Simulation summary

Crystal, Symmetry, System, Functional, Average DOS within approximately ±0.4 eV of the Fermi level [states/eV per atom]
Cu2GeSSe2, Cm, "Sb substituting for Ge, 1 in 5", HSE06, 0.227